First-principles data

r2SCAN+rVV10 run on amorphous SiO2 with 4.1 OH per nm², band of the skeletal bend at N bonded to two C and Hf (mixed with the skeletal bend at Hf bonded to five C, two N and O; one mode per cell) at the reacting site before the step O-H* + O-Hf(C5H5)(NMe2)2* → (O)2Hf(C5H5)(NMe2)* + HNMe2 (earlier: HfCp(NMe2)3 binds at O-H and loses NMe2 as HNMe2), 1.5 nm² cell (remark: one small patch, and a learned potential made the glass; less sure, as it couples to atoms that were held) finished: weight of the assigned motion in the band = 47 %
r2SCAN+rVV10 run on β-phase Si3N4 (0001) surface with areal densities of 6.0 NH2/nm² and 6.0 NH/nm², band of the antisymmetric Si-N stretch of NH bonded to two Si (one mode per cell) at the reacting site before the step N-H* + Hf(NMe2)4 → N-Hf(NMe2)3* + HNMe2, 1.5 nm² cell (remark: less sure, as it couples to atoms that were held) finished: weight of the assigned motion in the band = 62 %
r2SCAN+rVV10 run on (2×1)-reconstructed Ge(100) surface with each dimer capped by one OH and one H and all OH on the same side of the row, band of the skeletal bend at Hf bonded to three N and O (mixed with the motion of the slab's own bonds; Hf-O stretch of O bonded to Ge and Hf; one mode per cell) at the reacting site after the step O-H* + Hf(NEtMe)4 → O-Hf(NEtMe)3* + HNEtMe, 1.3 nm² cell (remark: the product may have lower forms) finished: weight of the assigned motion in the band = 20 %
r2SCAN+rVV10 run on hydroxylated m-HfO2(-111) (2.3 terminal OH and 2.3 μ-OH per nm²), band of the bend of OH bonded to two Hf (mixed with the Hf-O stretch of OH bonded to two Hf; the 4th highest in wavenumber of 5 such; one mode per cell) at the reacting site after the step O-HfCl3* + H2O → O-HfCl2(OH)* + HCl (earlier: HfCl4 binds at O-H and loses Cl as HCl), 1.3 nm² cell (remark: the product may have lower forms) finished: weight of the assigned motion in the band = 53 %
r2SCAN+rVV10 run on clean (100) face of silicon with p(2×2)-ordered buckled dimers, band of the rock of CH3 bonded to Si (mixed with the antisymmetric Si-C stretch of CH3 bonded to Si; the 2nd highest in wavenumber of 3 such; 2 modes per cell) at the reacting site after the step SiMe3(NMe2) → SiMe3* + NMe2*, 1.2 nm² cell (remark: the product may have lower forms) finished: weight of the assigned motion in the band = 60 %
r2SCAN+rVV10 run on bare Ru(0001), band of the rock of CH2 bonded to C and S (mixed with the rock of CH3 bonded to C; one mode per cell) at the reacting site after the step EtSH → SEt* + H* (EtSH dissociates at a bond to H), 1.0 nm² cell (remark: the product may have lower forms) finished: weight of the assigned motion in the band = 68 %